crystal & space group & functional & result \\
\hline
cesium hydrosulfide (CsSH) & I4/m & DFT-r2SCAN & magnetic moment 0.00 μB per atom \\
Sc2Cu2In & P4/mbm & DFT-r2SCAN & crystallographic density Dx 6.16 g/cm3; ΔE vs. competing phases -36 meV/atom; atomization energy per atom 4.07 eV per atom; DOS at EF 0.69 per eV per atom \\
BeBO3 & P21/c & DFT-r2SCAN & bulk elastic modulus 78 GPa \\
delafossite CuCoO2 & R-3m & r²SCAN+U+rVV10 & magnetic moment 0.00 μB per atom \\